Calculated properties

We ran r²SCAN on Sc substituting for Al at the Σ3 (112)[1-10] symmetric tilt grain boundary in L12 Al3Sc (substituting for Al on the boundary plane, one antisite atom per 1.64 nm²) (remark: not checked against measurements) and found that its segregation energy from a substitutional site in bulk Al3Sc (negative if bound) is -1.89 eV. When Cu substituting for Sc at the coincidence interface of Al3Sc(111) with Ti-terminated TiN(111) (one solute atom per 0.87 nm², matched at 1:4 surface cells, rotated by 0°, TiN strained by -3.4% and -3.4%) is calculated with RPBE (remark: not checked against measurements; an idealized interface, with no sites tried inside the TiN), the segregation energy from a substitutional site in bulk Al3Sc (negative if bound) (most stable site) is -1.04 eV. We ran PBEsol on Si on the Al site at the coincidence interface between Al3Sc(111) and O-terminated α-quartz SiO2(0001) (one impurity atom per 0.87 nm², near-coincidence match of 3:4 surface cells, in-plane rotation 30°, misfit accommodated by straining SiO2 1.7% and 1.7%) (remark: not checked against measurements; an idealized interface, with no sites tried inside the SiO2; the partner has distorted; a lower structure may exist) and found that its segregation energy from a substitutional site in bulk Al3Sc (negative if bound) (most stable site) is -0.39 eV. We ran r²SCAN on an atom of sulfur replacing aluminum at the coincidence interface joining the (111) face of Al3Sc to the (0001) face of ruthenium (solute replaces Al, solute–interface distance 1.4 Å, concentration 1 atom per 0.87 nm², surface meshes matched 3:13, azimuthal rotation 16.1°, epitaxial strains in Ru of 2.7% and 2.7%) (remark: not checked against measurements; an idealized interface, with no sites tried inside the Ru; the two sides sheared, so it depends on the coverage) and found that its segregation energy from a substitutional site in bulk Al3Sc (negative if bound) is -0.90 eV. When S substituting for Al at the coincidence interface of Al3Sc(111) with Ta-terminated WC-type TaN(0001) (one impurity atom per 0.87 nm², near-coincidence match of 1:4 surface cells, in-plane rotation 0°, misfit accommodated by straining TaN -1.6% and -1.6%) is calculated with PBEsol (remark: not checked against measurements; an idealized interface, with no sites tried inside the TaN), the segregation energy from a substitutional site in bulk Al3Sc (negative if bound) (most stable site) is -0.30 eV.